First-principles data

r2SCAN+SOC predicts that In2BNP2 (Cm) (remark: doubtful: the gap is so narrow that the bands may be crossed or inverted) has a computed band gap of 0.0 eV. HSE06 predicts that ordered CoPSe0.25S0.75 (R3, rhombohedral) (+2.4% biaxial strain in (10-10), no Poisson relaxation) has a computed band gap of 1.8 eV. HSEsol predicts that Pt8NiPd (P4/m) (+1.6% biaxial strain in the (001) plane) has a DOS near EF (about ±0.2 eV) of 0.585 states/eV per atom, a spin polarization near the Fermi level of -17.43 % and a max. atomic spin moment ms of 1.451 μ_B. LDA predicts that TiAl3-type Pd3In (I4/mmm) has a DOS near EF (about ±0.2 eV) of 0.424 states/eV per atom and an average vF of 6.176 10⁵ m/s. PBEsol predicts that TiZnIr2 (P4/mmm) has a cell volume per atom of 14 A^3/atom. rMGGAC predicts that ordered Cd0.25Zn0.75Se0.25Te0.5S0.25 (Pm, monoclinic) has a me* of 0.20 m0. HSE06 gives Al2AgLiTe3Se (Cm, monoclinic) an average distance from Se to its 4 nearest neighbors of 2.521 angstrom and an average distance from Te to its 4 nearest neighbors of 2.698 angstrom. MACE-MPA-0 (machine-learned potential) predicts that NiCo2Pt6Mg3 (C2/m, monoclinic) has an arithmetic mean of the Voigt and Reuss shear moduli of 74.37 GPa, a Hill-averaged Young's modulus of 194.2 GPa, a highest Gamma-point phonon wavenumber of the calculated cell of 335.8 cm^-1, an energy of mixing ΔE_mix (reference states: MgPt2Ni and MgPt2Co, both in space group Cmmm) of -1.557 meV per atom, a Hill-averaged Poisson ratio of 0.306 and a polycrystalline P-wave velocity of 4.434 km/s. HSE06+BSE gives ordered NaBr0.75Cl0.25 (Pm-3m, cubic) a refractive index at λ = 589 nm from the Bethe–Salpeter equation of 1.870. r2SCAN gives ordered Ti0.5Zr0.5Si (C2/m, monoclinic) a computed band gap of 0.0 eV. PBEsol gives NaY2AgSe4 (P2/m) (-3% uniaxial strain along [010]) a computed minimum direct energy gap of 1.569 eV. r2SCAN+SOC predicts that Cu2Ga (P-3m1) has a heat of formation of -0.1 eV per atom. PBEsol predicts that Li2Cd2PSb (R3m) has an arithmetic mean of the Voigt and Reuss shear moduli of 28.64 GPa, a Hill-averaged Young's modulus of 72.06 GPa, an elastic stiffness coefficient c11 of 86.74 GPa, an elastic stiffness coefficient c12 of 32.78 GPa, an elastic stiffness coefficient c13 of 27.37 GPa and an elastic stiffness coefficient c33 of 98.78 GPa. HSE12 gives AlInCuLiTe4 (I-4, tetragonal) a directional harmonic mean hole mass ⟨1/mh*⟩⁻¹ of 0.506 m0, an arithmetic mean of the Voigt and Reuss shear moduli of 18.04 GPa, a Hill-averaged Young's modulus of 46.74 GPa, an elastic stiffness coefficient c11 of 52.60 GPa, an elastic stiffness coefficient c12 of 28.94 GPa and an elastic stiffness coefficient c13 of 30.81 GPa. r2SCAN predicts that Nb2Co2GaBi (I-42d) has a highest Gamma-point phonon wavenumber of the calculated cell of 287.8 cm^-1. LDA predicts that PdPtNi2 (P4/mmm) (remark: doubtful) has a heat of formation of 0.0 eV per atom.